Q: What does DFT-r2SCAN give for Rh5AuIn4 (P4/mmm, No. 123)?
A: The states at the Fermi level per eV per atom of its element (Rh 4d) is 0.57, the states at the Fermi level per eV per atom of its element (Au 5d) is 0.22, the states at the Fermi level per eV per atom of its element (In 5s) is 0.010 and the states at the Fermi level per eV per atom of its element (In 5p) is 0.12.

Task: estimate the DFT-r2SCAN result for La2Cu4Ge3Si (P-4m2, No. 115).
Answer: states at the Fermi level per eV per atom of its element (La 5d) 0.43, states at the Fermi level per eV per atom of its element (La 4f) 0.088, states at the Fermi level per eV per atom of its element (Cu 3d) 0.14, states at the Fermi level per eV per atom of its element (Ge 4s) 0.033, states at the Fermi level per eV per atom of its element (Ge 4p) 0.39 and states at the Fermi level per eV per atom of its element (Si 3p) 0.30

Task: estimate the DFT-r2SCAN result for YSc3Ni2 (Pmc21, No. 26).
Answer: states at the Fermi level per eV per atom of its element (Y 4d) 0.94, states at the Fermi level per eV per atom of its element (Sc 3d) 0.92 and states at the Fermi level per eV per atom of its element (Ni 3d) 0.29

Q: What does DFT-r2SCAN give for La3Ni2Zn9 (Immm, No. 71)?
A: The states at the Fermi level per eV per atom of its element (La 5d) is 1.16, the states at the Fermi level per eV per atom of its element (La 4f) is 0.11, the states at the Fermi level per eV per atom of its element (Ni 3d) is 0.44 and the states at the Fermi level per eV per atom of its element (Zn 3d) is 0.011.